According to r²SCAN, cobalt-site manganese (site 3 of 3) in Al6 Co5 Cu1 (Cmmm) (5% Mn) (remark: doubtful) has a total magnetization of the cell of 12.88 μ_B.
At the N12 level, strontium-site iridium in cubic perovskite strontium titanate (1 in 8) (remark: doubtful: the cell's symmetry or starting geometry may have kept it from a lower structure) shows a total magnetization of the cell of 3 μ_B and a maximum atom-resolved spin moment of 2.275 μ_B.